Calculated properties

C₁₀H₂₄GaN₃ (space group #2) was studied in r2SCAN+rVV10, where its mean N Bader volume equals 10.1 Å^3, its mean H Bader volume equals 6.7 Å^3, its mean Ga Bader volume equals 11.4 Å^3 and its mean C Bader volume equals 8.9 Å^3.

Within r²SCAN, NaGdO₂ (space group #141) is found to have a mean Na Bader volume of 8.2 Å^3, a mean Gd Bader volume of 14.9 Å^3 and a mean O Bader volume of 16.8 Å^3.

Ba₂AuZn₃Ge₄ (space group #115) was studied in r²SCAN, where its mean Ba Bader volume equals 25.4 Å^3, its mean Au Bader volume equals 24.7 Å^3, its mean Zn Bader volume equals 16.9 Å^3 and its mean Ge Bader volume equals 23.2 Å^3.

Within r2SCAN+rVV10, C₆N₃S₂F₈ (space group #2) is found to have a mean C Bader volume of 5.2 Å^3, a mean N Bader volume of 17.2 Å^3, a mean S Bader volume of 22.2 Å^3 and a mean F Bader volume of 13.8 Å^3.

Within r²SCAN, Sc₂Pt₂InAl₃ (space group #8) is found to have a mean Sc Bader volume of 11.8 Å^3, a mean Pt Bader volume of 33.1 Å^3, a mean In Bader volume of 22.9 Å^3 and a mean Al Bader volume of 10.6 Å^3.

Ag₃(AsF₆)I₂ (space group #12) was studied in r2SCAN+rVV10, where its mean Ag Bader volume equals 22.5 Å^3, its mean As Bader volume equals 5.1 Å^3, its mean I Bader volume equals 36.5 Å^3 and its mean F Bader volume equals 14.1 Å^3.

Mo3Al2Ge4 (space group C2) was studied in r²SCAN, where its mean Mo Bader volume equals 17.7 Å^3, its mean Al Bader volume equals 7.5 Å^3 and its mean Ge Bader volume equals 16.6 Å^3.

MnAl₅ (space group #189) was studied in r²SCAN, where its mean Mn Bader volume equals 17.1 Å^3 and its mean Al Bader volume equals 14.4 Å^3.

Within r²SCAN, Y₃Ag₈ (space group #12) is found to have a mean Y Bader volume of 15.4 Å^3 and a mean Ag Bader volume of 22.3 Å^3.

Within r2SCAN+rVV10, Rb5N2I4 (space group P2/m) is found to have a mean Rb Bader volume of 29.4 Å^3, a mean N Bader volume of 19.7 Å^3 and a mean I Bader volume of 55.6 Å^3.

Li₂Tl₂USe₄ (space group #12) was studied in r2SCAN+rVV10, where its mean Li Bader volume equals 3.7 Å^3, its mean Tl Bader volume equals 30.3 Å^3, its mean U Bader volume equals 21.0 Å^3 and its mean Se Bader volume equals 35.7 Å^3.

HfTi₂Ni₃PdAs₄ (space group #6) was studied in r²SCAN, where its mean Hf Bader volume equals 13.3 Å^3, its mean Ti Bader volume equals 10.3 Å^3, its mean Ni Bader volume equals 12.8 Å^3, its mean Pd Bader volume equals 16.8 Å^3 and its mean As Bader volume equals 20.1 Å^3.

AgCdSb (space group F-43m) was studied in r2SCAN+rVV10, where its mean Ag Bader volume equals 20.0 Å^3, its mean Cd Bader volume equals 20.9 Å^3 and its mean Sb Bader volume equals 30.3 Å^3.

Sr₂CuTeO₆ (space group #87) was studied in r²SCAN, where its mean Sr Bader volume equals 15.9 Å^3, its mean Cu Bader volume equals 8.9 Å^3, its mean Te Bader volume equals 8.3 Å^3 and its mean O Bader volume equals 12.8 Å^3.

Within r2SCAN+rVV10, Na4SrBr6 (space group Cmcm) is found to have a mean Na Bader volume of 9.4 Å^3, a mean Sr Bader volume of 19.7 Å^3 and a mean Br Bader volume of 40.6 Å^3.

La2MnRh3Ge4 (space group P-4m2) was studied in r²SCAN, where its mean La Bader volume equals 21.1 Å^3, its mean Mn Bader volume equals 14.1 Å^3, its mean Rh Bader volume equals 20.5 Å^3 and its mean Ge Bader volume equals 17.9 Å^3.

Within r2SCAN+rVV10, C₂₀H₂₂N₂O (space group #1) is found to have a mean C Bader volume of 10.3 Å^3, a mean H Bader volume of 6.6 Å^3, a mean O Bader volume of 17.7 Å^3 and a mean N Bader volume of 12.0 Å^3.

Within r²SCAN, NiSnAs (space group #14) is found to have a mean Ni Bader volume of 13.1 Å^3, a mean Sn Bader volume of 20.7 Å^3 and a mean As Bader volume of 20.3 Å^3.

Eu2Rh3Ga9 (space group Cmcm) was studied in r²SCAN, where its mean Eu Bader volume equals 18.2 Å^3, its mean Rh Bader volume equals 19.9 Å^3 and its mean Ga Bader volume equals 15.9 Å^3.

Within r2SCAN+rVV10, C10H14B2Cl4N2O4Pt (space group P-1) is found to have a mean Cl Bader volume of 29.3 Å^3.

Na3PtO4 (space group P2/c) was studied in r²SCAN, where its mean Na Bader volume equals 7.8 Å^3, its mean Pt Bader volume equals 12.4 Å^3 and its mean O Bader volume equals 14.3 Å^3.

Within r2SCAN+rVV10, Y2AuTe (space group Cmcm) is found to have a mean Y Bader volume of 16.6 Å^3, a mean Au Bader volume of 33.4 Å^3 and a mean Te Bader volume of 39.0 Å^3.

Magnéli phase V₅O₉ was studied in r2SCAN+U, where its mean V Bader volume equals 7.3 Å^3 and its mean O Bader volume equals 11.7 Å^3.

Within r²SCAN, barite (BaSO₄) is found to have a mean Ba Bader volume of 23.4 Å^3, a mean S Bader volume of 3.4 Å^3 and a mean O Bader volume of 15.1 Å^3.

Au₈Ga₂Ge (space group #12) was studied in r²SCAN, where its mean Au Bader volume equals 19.8 Å^3, its mean Ga Bader volume equals 13.0 Å^3 and its mean Ge Bader volume equals 14.5 Å^3.

Within r²SCAN, Mg₂Zr₄Ti (space group #65) is found to have a mean Mg Bader volume of 20.1 Å^3, a mean Zr Bader volume of 25.4 Å^3 and a mean Ti Bader volume of 18.7 Å^3.

WRu₂Be (space group #225) was studied in r²SCAN, where its mean W Bader volume equals 13.6 Å^3, its mean Ru Bader volume equals 18.1 Å^3 and its mean Be Bader volume equals 2.8 Å^3.

Within r²SCAN, Ca₂Pt₂Ge (space group #43) is found to have a mean Ca Bader volume of 14.0 Å^3, a mean Pt Bader volume of 28.3 Å^3 and a mean Ge Bader volume of 22.0 Å^3.

Within r²SCAN, Y2CoNiSi4 (space group Amm2) is found to have a mean Y Bader volume of 14.6 Å^3, a mean Co Bader volume of 15.0 Å^3, a mean Ni Bader volume of 15.1 Å^3 and a mean Si Bader volume of 17.4 Å^3.

Within r2SCAN+rVV10, Rb2MgTlSb2 (space group Ibam) is found to have a mean Rb Bader volume of 31.9 Å^3, a mean Mg Bader volume of 8.4 Å^3, a mean Tl Bader volume of 30.3 Å^3 and a mean Sb Bader volume of 55.7 Å^3.

Cu₆CrO₈ (space group #200) was studied in r2SCAN+U, where its mean Cu Bader volume equals 10.1 Å^3, its mean Cr Bader volume equals 7.4 Å^3 and its mean O Bader volume equals 11.1 Å^3.

HfZrCo₂ (space group #63) was studied in r²SCAN, where its mean Hf Bader volume equals 14.4 Å^3, its mean Zr Bader volume equals 14.1 Å^3 and its mean Co Bader volume equals 18.2 Å^3.